Computed values

formula, space group, method, remark, energy relative to the composition-weighted average of RhSb3S8 and RhSb3Se8 in their R-3m forms [meV atom⁻¹]
monoclinic RhSb3Se3S5, Cm, HSE06+D3(BJ), doubtful: it includes the strain energy of another functional's geometry, 6.460
monoclinic RhSb3Se4S4, C2/m, LAK, doubtful: it includes the strain energy of another functional's geometry, 5.067